Calculated properties

compound & space group & system & functional & remark & result \\
\hline
CTi & Fm-3m, No. 225 & vacancy-mediated migration of Y, occupying the Ti lattice site, associated with a missing Ti atom & PBEsol on r2SCAN geometries & not checked against measurements; an upper bound; a lower path may be missing; activation energies built on it missed their lab check & activation energy for migration in three dimensions 5.67 eV; highest saddle-point energy for solute jumps, relative to the most stable solute–vacancy pair 5.67 eV \\
H interstitial in amorphous In-W-O (In:W = 5:1) & - & site average & HSE06 (relaxed in HSE06) & a learned potential made the glass; not checked against measurements; leaves out levels buried in the valence band, so may be too shallow & filled Kohn-Sham defect level relative to the conduction band minimum, charge -1, as a hydroxyl beside two trapped electrons -1.48 eV \\
amorphous 1:1:4 indium-gallium-zinc oxide & - & O atom (bonded to 2 In and 1 Ga; 3.08 Å from the defect) at an O vacancy (charge +2; the missing O was bonded to 1 In and 3 Zn; nearest metals Zn at 1.8 Å, Zn at 2.0 Å, Zn at 2.2 Å, In at 2.4 Å and Ga at 3.5 Å) & HSE06 on r2SCAN geometries & such values missed their lab check; a learned potential made the glass & ¹⁷O quadrupolar coupling constant C_Q 4.45 MHz \\
diamond-cubic Ge & Fd-3m, No. 227 & (In_Ge + S_Ge) complex, at the measured lattice, charge +1, atom: Ge with 3 Ge at 2.45 to 2.47 Å and 1 S at 2.47 Å, 2.5 Å from the defect & DFT (r2SCAN) & - & ground-state partial charge on germanium from Bader analysis 0.23 e; change in Ge Bader charge relative to the perfect crystal 0.23 e \\
Ti(CH3C(CH3)O) adsorbed on Si/Ti-terminated C54-TiSi2(131) (axes a < b < c) & - & - & optB88-vdW//rev-vdW-DF2 & the same calculation in rev-vdW-DF2 missed its lab check & formation energy (reference phases: Ti(s), CH4(g), H2O(g), H2(g)) 0.31 eV \\
monoclinic HfO2(010) between TiN(001) electrodes with 7.5 more O per nm² & - & Ti atom (bonded to 4 O at 1.75 to 2.37 Å and 3 N at 2.13 to 2.39 Å; bonded to the added N; 0.9 Å outside the electrode's outer plane) at interstitial N (in the electrode's outer plane) in a stack & PBEsol ΔSCF on r2SCAN geometries & atoms' shifts narrowly missed their lab check; one small model of the interface; includes a wider rearrangement of the stack & Ti 2p3/2 BE (vs. EF, calibrated to one measured line) 456.79 eV; Ti 2p binding energy shift with respect to the average peak position within the electrode without the defect 1.21 eV; initial-state component of the Ti 2p binding-energy shift, referenced to the average peak position inside the electrode in the defect-free structure 0.70 eV; screening contribution to the Ti 2p binding-energy shift, referenced to the average inside the electrode of the defect-free stack 0.51 eV \\
aqueous oxidation of the Si-As bond of SiH2(OH)-AsH2 (a cluster model of arsenic-doped silicon) by H2SO5 & - & multi-step oxidation pathway, 3 extra explicit waters, 1 mol L⁻¹ pre-associated etchant & PBE0-D3(BJ)/SMD//B3LYP-D4 & this method missed its lab check & relative Gibbs energy of the pre-reactive complex (25 °C, separated reactants as zero) 9.8 kJ/mol; Gibbs energy of the first transition state relative to the separated reactants, As-O forms and O-O breaks, 25 °C 63.3 kJ/mol; Gibbs energy of the intermediate relative to the separated reactants (with the bond whole after the oxidant has split, 25 °C) -272.6 kJ/mol; ΔG‡_TS2 vs. infinitely separated reactants, Si-O formation with Si-As scission, 25 °C -257.1 kJ/mol; G(product complex) − G(separated reactants) at 25 °C -369.2 kJ/mol \\
reaction SiH3N(CH3)2* → SiH2N(CH3)2* + H* on Si-terminated MnP-type RhSi(011) (axes b < a < c) precovered with 3.8 CH2CHCH2 per nm² & - & slab area 1.58 × 10⁻¹⁴ cm² per cell & harmonic transition-state theory on RPBE//rev-vdW-DF2 & the layer rearranges into a higher form than its reference, and a lower one may exist; an adsorbed state may be short-lived; it may split as it lands; the layer has a lower arrangement that the search missed; may be too fast, as any rise to the separated fragments isn't counted; the reactant is unbound in this method, so this means little & 200 °C forward rate constant, log10(k/s⁻¹) 12.9; 300 °C forward rate constant, log10(k/s⁻¹) 12.9; 400 °C forward rate constant, log10(k/s⁻¹) 12.9 \\
bilayer of ZrSSe (S-Zr-Se from the bottom) on SnSe2 in AbC BaC stacking & - & stacking sequence read from the bottom up, capital letters denote anions, lattice-matched by strain & r2SCAN+rVV10 & not checked against measurements & valence band edge relative to the vacuum level above the top surface (at 0.24 of the distance from Γ to M) -6.345 eV; layer-resolved VBM weight (layer 1, numbered bottom to top) 99 %; layer-resolved VBM weight (layer 2, numbered bottom to top) 1 %; E_CBM at M w.r.t. the vacuum above the top surface -5.303 eV; layer-resolved CBM weight (layer 1, numbered bottom to top) 94 %; layer-resolved CBM weight (layer 2, numbered bottom to top) 6 % \\
C & Fd-3m & Mg on C's site next to interstitial H, in its lowest form at each charge & DD-r2SCAN & - & lowest eigenvalue of the elastic dipole tensor in charge state 0 (positive for lattice expansion) 27.7 eV; P2 (q = 0), elastic dipole tensor eigenvalue with P1 ≤ P2 ≤ P3 (positive for expansion) 40.2 eV; maximum eigenvalue of the elastic dipole tensor Pij for q = 0 (positive = expansive) 45.0 eV \\
OsAl & Pm-3m & dissolved Mo, rich limits set by the pure elements or spontaneous vacancies, ignoring other compounds & optB86b-vdW on r2SCAN geometries & the same calculation in r2SCAN missed its lab check & equilibrium activation energy for diffusion by the Al vacancy mechanism, relative to its most stable site (Os-rich limit) 6.90 eV; Al-rich equilibrium activation enthalpy of diffusion via V_Al, with its most stable site as the zero of energy 8.05 eV \\
AlInP2 & P-4m2, No. 115 & Na_In defect & hybrid DFT (HSE06) & - & (2-/1-) defect level above the top of the valence band 0.85 eV; (2-/1-) defect level below the bottom of the conduction band 1.41 eV \\
LaCl3(10-10) & - & reaction La* + 3 Cl* + 3 CH3OH(g) → La vacancy + La(OCH3)3(g) + 3 HCl(g) at a top La atom (originally bonded to 8 Cl), periodic surface cell, 1.96 nm² in area & r2SCAN+rVV10 & this method missed its lab check on which materials etch & overall reaction energy per removed atom 6.76 eV \\
bare RuAl(110) & - & ordered monolayer of the alcohol C18H38O (R-OH → RO* + ½ H2, R = octadecyl) & rev-vdW-DF2 & this kind of calculation missed its lab check; r2SCAN+rVV10's magnetism here may be an artefact & grafting density σ with minimum energy per molecule (σ = 3.19, 3.99 or 5.32) 3.99 molecules/nm² \\
cyclo[C(CHCO)CHCHCHCH] adsorbed on Rh(100) & - & - & rev-vdW-DF2 & - & shortest adsorbate-to-substrate O–Rh bond distance 2.30 Å; shortest adsorbate-to-substrate C–Rh bond distance 1.98 Å; r(O–C) within the adsorbate 1.32 Å; max. C-C bond length (adsorbate) 1.48 Å \\
zinc-blende GaP & F-43m & O on P's site next to O on P's site, charge -2 & DFT (r2SCAN) & - & Bader effective charge of an individual P atom at a distance of 4.7 Å from the defect center -0.79 e; Bader effective charge of an individual P atom at a distance of 4.9 Å from the defect center -0.78 e; Bader effective charge of an individual P atom at a distance of 5.1 Å from the defect center -0.81 e; Bader effective charge of an individual Ga atom at a distance of 5.1 Å from the defect center 0.78 e; Bader effective charge of an individual P atom at a distance of 5.2 Å from the defect center -0.81 e; Bader effective charge of an individual P atom at a distance of 5.7 Å from the defect center -0.81 e \\
β-Ga2O3 & C2/m, No. 12 & Br_O defect, charge +2, spin 1/2, on the O site with 3 Ga at a mean 1.91 Å, about C1 symmetry, nucleus: Ga with 5 O at 1.90 to 2.05 Å and 1 Br at 2.64 Å, 4.91 Å from the atom with the most spin & hybrid DFT (HSE06) & this charge is never the stable one; the isotropic part lacks core polarization & ⁶⁹Ga isotropic hyperfine coupling -20.9 MHz; ⁶⁹Ga anisotropic hyperfine parameter b (A∥ = a + 2b) 3.42 MHz \\
O vacancy near the interface of ZrO2 on SiO2 on Si(001) & - & amorphous SiO2 at its second interface with ZrO2 (interface 3), 0.4 Å into the SiO2, site with 1 bonds to Si and 2 to Zr & hybrid DFT (HSE06) & one site in one model; a metastable level; not converged with the cell's size; this method missed its lab check & energy of the +2/+1 charge transition level above the valence-band maximum of silicon 0.74 eV; trap level depth Ec − Et for the +2/+1 transition, relative to Ec of silicon 0.39 eV; (+2/+1) charge transition level above the a-ZrO2 VBM 4.04 eV; (+2/+1) charge transition level below the CBM of amorphous ZrO2 1.03 eV; (+2/+1) charge transition level above the a-SiO2 VBM 4.58 eV; (+2/+1) charge transition level below the CBM of amorphous SiO2 2.89 eV \\
amorphous InGaZnO4 with 6.9 OH per nm² & - & band of the bend of OH bonded to Ga and In (the 2nd highest in wavenumber of 4 such; one mode per cell) at the reacting site after the step O-H* + WF6 → O-WF5* + HF, 1.2 nm² cell & DFT (PBEsol) & not checked against measurements; one small patch, and a learned potential made the glass; the product may have lower forms & IR intensity per cell with the field normal to the surface 1.5 km/mol \\
the aqueous cleavage of the Si-Ge bond of Si(GeH3)3-GeH3 (a cluster model of SiGe) by water (helped by NH3) & - & 3 further explicit waters, etchant at 1 mol/L, associative path & PBE0-D3(BJ)/SMD//B3LYP-D4 & this method missed its lab check; the change with temperature is unreliable; ωB97M-V's barriers for Ge and SiGe are far above those from measured etch rates & log₁₀(k_TST/s⁻¹) per bond (80 °C, [etchant] = 1 M) -1.7 \\
clean AlN (10-10) facet & - & neutral S atom on N's site, slab model with a 1.23 nm² lateral cell & RPBE//r2SCAN+rVV10 & r2SCAN+rVV10 missed its lab check; the reference's carrier lies at the surface, so it depends on that one's depth & total-energy difference E_surface layer − E_6th layer -3.21 eV; E(layer 2) − E(layer 6) -0.99 eV; segregation energy, 6th atomic layer → 3rd atomic layer (negative = favourable) -0.77 eV; ΔE(6→4), negative when favorable -0.28 eV \\
rhombohedral BaTiO3 & R3m & Pd on Ti's site & r2SCAN with HSE06 band edges & a charge may not be stable; such peaks were too low in GaN & free-to-bound emission peak (radiative hole capture, initial q = -1) 1.24 eV \\
interstitial Ca in amorphous HfO2 & - & defect charge +2, energetically preferred site of each cell, arithmetic mean over cells & DFT (r2SCAN) & a learned potential made the glass & net atomic charge of Ca from Bader analysis 1.60 e; total spin magnetic moment 0.0 Bohr magnetons \\
interstitial La in a-SiCN:H with 21 at.% H & - & defect charge 0, energetically preferred site of each cell, arithmetic mean over cells & DD-PBE0 on r2SCAN geometries & not checked against measurements; the glass is a bond-switching model; the guest binds to a flaw of the glass in some cells; the glass settled further in some cells & solution energy referenced to the isolated La atom -6.74 eV \\